{"compound": "LuB2C", "space_group": "Pbam", "system": "Ge-for-C substitution, site fraction 1/8", "method": "DFT-r2SCAN", "energy of substitution [eV]": 3.89}
{"compound": "AlCuCoTa", "space_group": "P4mm", "system": "Au-for-Co substitution, site fraction 1/8", "method": "DFT-HSE06", "energy of substitution [eV]": 0.68}
{"compound": "AlRuSr2O6", "space_group": "Fm-3m", "system": "Ba-for-Sr substitution, site fraction 1/8", "method": "DFT-PBEsol", "remark": "not the ground state", "energy of substitution [eV]": 0.29}
{"compound": "Sn2Pb6S7Se", "space_group": "Pmmm", "system": "Cu-for-Sn substitution, site fraction 1/4", "method": "N12", "remark": "doubtful: the cell's symmetry or starting geometry may have kept it from a lower structure", "energy of substitution [eV]": 1.52}
{"compound": "Au3Na2KAs2", "space_group": "R-3m", "system": "Sr-for-Na substitution, site fraction 1/8", "method": "DFT-PBEsol", "remark": "doubtful", "energy of substitution [eV]": -0.94}
{"compound": "Fe4Mn3", "space_group": "R3", "system": "Al-for-Fe substitution (site 2 of 2), site fraction 1/20", "method": "r2SCAN+rVV10", "remark": "doubtful: it includes the strain energy of another functional's geometry", "energy of substitution [eV]": -3.18}
{"compound": "NiRu2Sc3", "space_group": "P4/mmm", "system": "Mn-for-Ni substitution, site fraction 1/4", "method": "r2SCAN+rVV10", "energy of substitution [eV]": 0.79}
{"compound": "Ta4CuGa", "space_group": "P4/mcc", "system": "W substituting for Ta, 1 in 16", "method": "SevenNet-0 (machine-learned potential)", "energy of substitution [eV]": 0.28}
{"compound": "Al2LaBaGe2", "space_group": "P-3m1", "system": "Ni-for-Al substitution, site fraction 1/8", "method": "DFT-r2SCAN", "remark": "doubtful", "energy of substitution [eV]": -0.32}
{"compound": "SnCa3F2", "space_group": "Cmcm", "system": "Cd-for-Ca substitution (4-fold site), site fraction 1/12", "method": "GAM", "remark": "doubtful: it includes the strain energy of another functional's geometry", "energy of substitution [eV]": 1.94}
{"compound": "TiV5", "space_group": "C2/m", "system": "Sc substituting for Ti, 1 in 4", "method": "DFT-r2SCAN", "energy of substitution [eV]": 0.87}
{"compound": "kesterite CZTSe", "system": "Re-for-Cu substitution (site 1 of 2), site fraction 1/10", "method": "r2SCAN+rVV10+SOC", "remark": "doubtful: it includes the strain energy of another functional's geometry", "energy of substitution [eV]": 3.58}
{"compound": "ZnIrNb", "space_group": "P-62m", "system": "Li-for-Zn substitution, site fraction 1/9", "method": "DFT-r2SCAN", "energy of substitution [eV]": 0.66}
{"compound": "Zn2AuPd8", "space_group": "Immm", "system": "Ni-for-Zn substitution, site fraction 1/6", "method": "DFT-r2SCAN", "remark": "doubtful", "energy of substitution [eV]": 1.61}
{"compound": "Ge7S3SeTe3", "space_group": "P1", "system": "C-for-Ge substitution (site 3 of 7), site fraction 1/14", "method": "DFT-HSE06", "remark": "doubtful: it includes the strain energy of another functional's geometry", "energy of substitution [eV]": 4.27}
{"compound": "Pt9Rh2Fe", "space_group": "P4/mmm", "system": "Mn-for-Fe substitution, site fraction 1/4", "method": "DFT-r2SCAN", "energy of substitution [eV]": -0.83}